Simulation summary

Crystal & Symmetry & Functional & Remark & Result \\
\hline
ordered Cd₀.₆Hg₀.₄Te & R3m & PBE+D4 & - & G_H 11.31 GPa; VRH-averaged elastic modulus E 31.02 GPa; C11 59.09 GPa; C12 32.95 GPa; C13 28.87 GPa \\
CdZrN₂ & R3̄m & PET-MAD-S 1.6 (machine-learned potential) & - & G_H 80.56 GPa; VRH-averaged elastic modulus E 210.4 GPa; C11 375.8 GPa; C12 115.4 GPa; C13 95.73 GPa; C33 281.4 GPa \\
Ti₄AlCN₂ & P3m1 & PET-OMat-S (machine-learned potential) & - & G_H 129.8 GPa; VRH-averaged elastic modulus E 314.8 GPa; C11 352.2 GPa; C12 93.59 GPa; C13 103.2 GPa; C33 338.9 GPa \\
AlGa₂B₃P₆ & Cm & PET-MAD-S 1.6+D3(BJ) (machine-learned potential) & - & G_H 79.89 GPa; VRH-averaged elastic modulus E 192.6 GPa; highest phonon frequency at q = 0 for the cell used in the calculation 724.0 cm⁻¹; mixing energy relative to GaBP₂ and AlBP₂ in the R3m structure -0.036 meV/atom; ν_VRH 0.205; calculated Vickers hardness (empirical relation) 12.06 GPa \\
SnPbSi₂Ge₄ & I4̄ & GFN1-xTB (tight binding) & - & G_H 29.68 GPa; VRH-averaged elastic modulus E 77.91 GPa; highest phonon frequency at q = 0 for the cell used in the calculation 335.4 cm⁻¹; ν_VRH 0.312; speed of sound (longitudinal, polycrystalline) 4.508 km/s; transverse acoustic velocity v_T in polycrystalline form 2.355 km/s \\
Zn3CdTe4 & P-43m & bond-order (force field) & - & G_H 19.95 GPa; VRH-averaged elastic modulus E 52.53 GPa; mixing energy relative to CdTe and ZnTe in the F4̄3m structure 3.573 meV/atom; ν_VRH 0.317; speed of sound (longitudinal, polycrystalline) 3.562 km/s; transverse acoustic velocity v_T in polycrystalline form 1.845 km/s \\
SnSi₃GeC₃ & Cm & PET-MAD-S 1.6 (machine-learned potential) & - & G_H 95.97 GPa; VRH-averaged elastic modulus E 234.5 GPa; highest phonon frequency at q = 0 for the cell used in the calculation 776.4 cm⁻¹; ν_VRH 0.222; calculated Vickers hardness (empirical relation) 14.49 GPa; speed of sound (longitudinal, polycrystalline) 7.647 km/s \\
YLuO3 & R3c & MACE-MPA-0+D3(BJ) (machine-learned potential) & - & G_H 70.85 GPa; VRH-averaged elastic modulus E 183.7 GPa; highest phonon frequency at q = 0 for the cell used in the calculation 601.0 cm⁻¹; mixing energy relative to Y₂O₃ and Lu₂O₃ in the R3̄c structure -2.510 meV/atom; ν_VRH 0.296; speed of sound (longitudinal, polycrystalline) 5.742 km/s \\
ordered InP₀.₂₅Sb₀.₇₅ & Pmm2 & GGA-PBEsol & doubtful & G_H 22.40 GPa; VRH-averaged elastic modulus E 58.00 GPa; ν_VRH 0.295; calculated Vickers hardness (empirical relation) 3.382 GPa; speed of sound (longitudinal, polycrystalline) 3.731 km/s; transverse acoustic velocity v_T in polycrystalline form 2.013 km/s \\
BiSbTe3 & Cm & SevenNet-0+D3(BJ) (machine-learned potential) & - & G_H 12.25 GPa; VRH-averaged elastic modulus E 33.45 GPa; ν_VRH 0.365 \\
BaSrLiReO₆ & F4̄3m & GGA-PBE & - & G_H 45.63 GPa; VRH-averaged elastic modulus E 116.8 GPa; highest phonon frequency at q = 0 for the cell used in the calculation 791.3 cm⁻¹; ν_VRH 0.280; speed of sound (longitudinal, polycrystalline) 4.801 km/s; transverse acoustic velocity v_T in polycrystalline form 2.652 km/s \\
Ag₃Cu₃In₂ & Pmm2 & MACE-MPA-0 (machine-learned potential) & - & G_H 13.72 GPa; VRH-averaged elastic modulus E 39.03 GPa; ν_VRH 0.423 \\
Li₁₈SbAs₅ & P6̄2m & MACE-MPA-0 (machine-learned potential) & - & G_H 30.05 GPa; VRH-averaged elastic modulus E 70.50 GPa; highest phonon frequency at q = 0 for the cell used in the calculation 462.6 cm⁻¹; mixing energy relative to Li₃Sb and Li₃As in the P63/mmc structure 7.181 meV/atom \\
zinc-blende Si₀.₅Ge₀.₅ & - & DFT-LDA & - & G_H 61.96 GPa; VRH-averaged elastic modulus E 149.8 GPa; C11 147.9 GPa; C12 54.60 GPa; C44 74.91 GPa \\
Mg₃CdZn₄O₈ & P3m1 & MACE-MPA-0+D3(BJ) (machine-learned potential) & - & G_H 36.01 GPa; VRH-averaged elastic modulus E 98.57 GPa; C11 179.5 GPa; C12 107.3 GPa; C13 94.99 GPa; C33 172.7 GPa \\
ordered GaAs₀.₂Sb₀.₈ & I4̄m2 & GGA-PBE & doubtful & G_H 29.00 GPa; VRH-averaged elastic modulus E 72.30 GPa; C11 89.78 GPa; C12 19.26 GPa; C13 33.40 GPa; C33 76.04 GPa \\
ordered In₀.₅Ga₀.₅Sb & P3m1 & GGA-PBEsol & doubtful & G_H 22.79 GPa; VRH-averaged elastic modulus E 58.89 GPa; C11 77.48 GPa; C12 35.75 GPa; C13 25.07 GPa; C33 98.63 GPa \\
Na₂TaNbO₆ & P4/m & GGA-PBEsol & - & G_H 111.3 GPa; VRH-averaged elastic modulus E 264.1 GPa; highest phonon frequency at q = 0 for the cell used in the calculation 889.9 cm⁻¹ \\
ScAl₅N₆ & P31m & GGA-PBE & - & G_H 98.14 GPa; VRH-averaged elastic modulus E 249.6 GPa; highest phonon frequency at q = 0 for the cell used in the calculation 738.9 cm⁻¹; ν_VRH 0.272; speed of sound (longitudinal, polycrystalline) 9.806 km/s; transverse acoustic velocity v_T in polycrystalline form 5.488 km/s \\
HfZr₄Nb₂N₇ & C2/m & PET-MAD-S 1.6 (machine-learned potential) & - & G_H 104.0 GPa; VRH-averaged elastic modulus E 270.0 GPa \\
Y₂Ni₂Ge & Immm & PET-OMat-S (machine-learned potential) & - & G_H 35.50 GPa; VRH-averaged elastic modulus E 94.48 GPa; ν_VRH 0.331; speed of sound (longitudinal, polycrystalline) 4.598 km/s; transverse acoustic velocity v_T in polycrystalline form 2.313 km/s; θ_D from elastic constants 292.5 K \\
Zr3TeS2 & R32 & PET-MAD-S 1.6 (machine-learned potential) & - & G_H 77.27 GPa; VRH-averaged elastic modulus E 190.4 GPa; highest phonon frequency at q = 0 for the cell used in the calculation 296.9 cm⁻¹; mixing energy relative to ZrTe and ZrS in the P6̄m2 structure 124.2 meV/atom \\
HfZr3N4 & Imm2 & PET-OMat-S (machine-learned potential) & - & G_H 141.2 GPa; VRH-averaged elastic modulus E 353.1 GPa; ν_VRH 0.250 \\
ordered Ge₁.₅Sn₁.₅P₄ & P6̄ & PET-MAD-S 1.6 (machine-learned potential) & - & G_H 20.75 GPa; VRH-averaged elastic modulus E 52.62 GPa; C11 66.08 GPa; C12 21.41 GPa; C13 17.33 GPa; C33 100.5 GPa \\